{"compound": "monoclinic HfO2", "space_group": "P21/c", "system": "W on Hf's site, charge -1, spin 3/2, about C1 symmetry, nucleus: Hf with 7 O at 2.05 to 2.26 Å, 3.37 Å from the atom with the most spin", "method": "HSE06 hybrid DFT", "remark": "hardly checked against measurements for such a metal; the isotropic part lacks core polarization", "smallest-magnitude principal value of the ¹⁷⁷Hf hyperfine tensor [MHz]": 4.84, "¹⁷⁷Hf A-tensor eigenvalue of intermediate magnitude [MHz]": 5.23, "principal component of A(¹⁷⁷Hf) with the largest absolute value [MHz]": 5.30}